## Cd5TeS4 (space group No. 160)
DFT-r2SCAN results
electronic band gap at the r2SCAN level without SOC: 0.21 eV
expt.: CdS0.8Te0.2 (alloy, wurtzite, P63mc): optical gap 2.0 eV (film, direct allowed transition, optical transmission)